DFT results

[DFT (r2SCAN)] triclinic Pt₁₀As₃Te₁₇ [P-1]: volume = 24.9 Å³/atom
[r2SCAN+U+rVV10] orthorhombic Cu₃ScO₆ [Cmmm]: volume = 10.1 Å³/atom